Calculated properties

One NH3 molecule in SiO2 glass (static geometry at the minimum-energy site of one simulation cell, centre 2.28 Å from the closest atom of the guest-free glass, closest contact N···Si = 2.03 Å) was studied in r2SCAN+rVV10 (remark: a learned potential made the glass), where its 7th highest harmonic frequency of the guest (host atoms fixed) equals 790 cm-1, its 8th highest harmonic frequency of the guest (host atoms fixed) equals 740 cm-1, its 9th highest harmonic frequency of the guest (host atoms fixed) equals 360 cm-1, its 10th highest harmonic frequency of the guest (host atoms fixed) equals 250 cm-1, its 11th highest harmonic frequency of the guest (host atoms fixed) equals 240 cm-1 and its 12th highest harmonic frequency of the guest (host atoms fixed) equals 180 cm-1.